Computed values

Calculations on the reaction NH2NH* → NHNH* + H* on Cu(111) with optB88-vdW//rev-vdW-DF2 (remark: not checked against measurements) yield a reaction energy at infinite separation of the adsorbed species of 0.77 eV.

Calculations on a Ga atom (bonded to 4 O; 3.46 Å from the defect) at an O vacancy (charge 0; the missing O was bonded to 1 In, 1 Ga and 1 Zn; nearest metals In at 1.4 Å, Zn at 1.9 Å, Zn at 2.7 Å, Ga at 3.1 Å and In at 3.4 Å) in a-In–Ga–Zn–O with cation ratio In:Ga:Zn = 4:2:3 with r2SCAN (remark: not checked against measurements; a learned potential made the glass; with the core hole its sign may differ) yield a Ga 1s binding energy shift in the initial-state approximation, relative to the Ga mean in the pristine film of 0.04 eV and a defect-induced initial-state shift in the Ga 1s binding energy of the same atom of -0.05 eV.

With HSE06, we obtain for F on O's site next to a vacancy of O in rutile SnO2 (space group P42/mnm) (in its lowest form at each charge) (remark: the pair may not be bound; its two charges lie on unlike sites or axes; not checked against measurements) a (+3/+1) charge transition level above the VBM at -1.5% hydrostatic volume change of 1.966 eV, a (+3/+1) charge transition level above the VBM at +1.5% hydrostatic volume change of 1.958 eV, a defect level E(+3/+1) − Ev, (001) biaxial strain of -2% of 2.119 eV, a defect level E(+3/+1) − Ev, (001) biaxial strain of +2% of 1.811 eV, a (+3/+1) charge transition level above the VBM at -1% strain under uniaxial stress along [100], most favorable defect orientation of 1.983 eV and a (+3/+1) charge transition level above the VBM at +1% strain under uniaxial stress along [100], most favorable defect orientation of 1.949 eV.

With r2SCAN + T-matrix and Boltzmann transport, we obtain for H on N's site in BN (space group F-43m) (charge +1, 1 unpaired electron, no free-carrier scattering, 1e20 defects/cm³) (remark: this method missed its lab check on dopants that give free carriers; leaves out scattering by the defect's spin or reorientation) an average phonon-defect relaxation rate 1/τ at 3 THz, mass mismatch only of 0.023 ns⁻¹, an average phonon-defect relaxation rate 1/τ at 4 THz, mass mismatch only of 0.071 ns⁻¹, an average phonon-defect relaxation rate 1/τ at 6 THz, mass mismatch only of 0.34 ns⁻¹, an average phonon-defect relaxation rate 1/τ at 8 THz, mass mismatch only of 1.0 ns⁻¹, an average phonon-defect relaxation rate 1/τ at 12 THz, mass mismatch only of 4.6 ns⁻¹ and an average phonon-defect relaxation rate 1/τ at 16 THz, mass mismatch only of 16 ns⁻¹.

With r2SCAN+rVV10, we obtain for AlCl3 adsorbed on bare rutile TiO2(110) (coverage 0.87 per nm², intact) a shortest bond from adsorbate Cl to surface Ti of 2.42 Å, a shortest bond from adsorbate Al to surface O of 1.90 Å and a largest change in Al–Cl bond distance upon adsorption of 0.320 Å.

With ωB97M-V//PBE0-D3(BJ), we obtain for the gas-phase reaction YCp3(NCMe) → YCp3 + MeCN (NCMe: acetonitrile) (remark: not checked against measurements) a bond dissociation energy at 298 K (as an enthalpy) of 63.1 kJ/mol, a ΔG (298 K, 1 bar) of 22 kJ/mol, a ΔG (500 K, 1 bar) of -9 kJ/mol and a ΔG (700 K, 1 bar) of -38 kJ/mol.

With TASK on r2SCAN+rVV10 geometries, we obtain for a shorted capacitor of tetragonal (P42/nmc) Hf0.5Zr0.5O2 (100) between Mo(110) electrodes (8 cation planes thick, ordered alloy, clamped to the polar phase's lattice, pseudocubic indices, fourfold axis in the plane along the polar phase's long axis, bcc Mo strained to fit the film, abrupt single-domain model) (remark: not checked against measurements) a magnitude of E⊥ in the film of 0.1 MV/cm.

With ωB97M-V//r2SCAN+rVV10, we obtain for AlMe2Cl adsorbed on fluorinated bixbyite In2O3(111), with 10.1 F per nm² (undissociated, 0.56 molecules/nm²) (remark: not checked against measurements; one of several forms of this termination; counts from the monomer, though the vapour can be largely dimers; a bond of the surface opens) an adsorption energy, negative when adsorption is favourable of -2.52 eV.

With r2SCAN+SOC, we obtain for Cs5Cd2Tl11 (space group Amm2) (relaxed using the r2SCAN functional, a the shortest axis and b the longest) a ρλ along the a axis at constant λ of 48.5 ×10⁻¹⁶ Ω m², a ρ₀λ product along b (constant mean free path approximation) of 439 ×10⁻¹⁶ Ω m², a resistivity–mean free path product for transport along c, constant-λ approximation of 720 ×10⁻¹⁶ Ω m² and a product of bulk resistivity and electron mean free path ρ0λ (constant λ, conductivity averaged over directions) of 124 ×10⁻¹⁶ Ω m².

With RPBE on rescaled rev-vdW-DF2 geometries, we obtain for near-surface Cl diffusion into the Al-terminated RuAl(100) slab (1.4 Cl nm⁻², initial state: lowest-energy site ≤ 2.15 Å deep, final state: lowest-energy site 2.15–4.3 Å deep) (remark: not checked against measurements; a host atom moved far off its site; the saddle leads to a state with a displaced host atom) an effective barrier for the overall process, ZPE not included of 1.26 eV.

With ωB97X-D3(BJ), we obtain for the pre-reactive complex in the gas-phase reaction of MoF6 with Si(NH2)4 to give Mo(NH2)F5 and SiF(NH2)3 (singlet; second reactant: a molecular model of an amino group; surface modeled: silicon nitride) a ΔS with respect to the free reactants at 298 K and 1 bar of -162.1 J/(mol K) and a net charge of the first reactant fragment from Hirshfeld population analysis of -0.25 e.

With LDA, we obtain for polar Pca2₁ ZrO2 containing Ga on 6.25% of cation sites together with compensating O-site vacancies on 1.56% of O sites ((001) layer biaxially strained by +3%, one Zr30Ga2O63 quasirandom cell, no configurational averaging) (remark: not checked against measurements) an average clamped static dielectric constant of 29.8, an ε⊥ (static, normal to the film plane, fixed strain) of 33.4, a mean optical dielectric constant of 5.41, an εa at fixed strain (static, long axis) of 22.5, a static dielectric tensor component ε22 at constant strain of 33.5 and a polar-axis (c) static dielectric constant, strain-clamped of 33.4.

With LDA, we obtain for Ruddlesden-Popper Sr4Ti3O10 ((001) film at -3% biaxial strain, space group Cmce, the ideal Ruddlesden-Popper cell's axes a ≤ b, single domain at 0 K and fixed strain) (remark: the same calculation in r2SCAN+rVV10 missed its lab check; the Ruddlesden-Popper cell can't hold tilts that may lower it) an out-of-plane dielectric constant between fields of ±1 MV/cm of 53.8, an out-of-plane induced polarization at 1 MV/cm of 4.68 μC/cm2 and a stored energy density at an out-of-plane field of 1 MV/cm of 2.32 J/cm³.

With PBEsol on r2SCAN+rVV10 geometries, we obtain for a freestanding ZrO2 membrane with (001) faces and 3 cation layers, derived from the polar oIII polymorph (Pca2_1) (polar axis along c, 2 H2O adsorbed on each surface and 1 H⁺ transferred from the positive to the negative surface per 27 Å² cell) (remark: not checked against measurements) a surface energy σ (mean of both faces, relative to the crystal and free H2O at 0 K) of -0.3 J/m2, an E − E_ref (ref.: bulk monoclinic P21/c with isolated H2O at 0 K) of -104.8 meV per cation and a parent bulk phase energy with the monoclinic (P21/c) bulk set to zero of 52.3 meV per cation.

Calculations on the reaction Mg-O + H2O → Mg-OH + H-O of one molecule with one Mg-O bond in amorphous phase of MgAl2O4 (at one 2.27 Å bond chosen for a low-lying TS, where the attacked Mg has 5 O neighbors and the leaving O has 2 Al and 2 Mg, at 86°, 89° and 127° to the bond) with rev-vdW-DF2 on r2SCAN+rVV10 geometries (remark: not checked against measurements; a learned potential made the glass; other bonds change too; the search is unsure in glasses with a metal) yield an energy of the pre-reaction complex relative to the gas-phase molecule and the bare glass of -0.31 eV.

Calculations on the gas-phase reaction Ge(GeH3)Cl3 → GeCl3 + GeH3 with PBE0-D3(BJ) yield a bond dissociation energy at 298 K (as an enthalpy) of 273.0 kJ/mol and a reaction entropy at a temperature of 298 K and a pressure of 1 bar of 166 J/(mol K).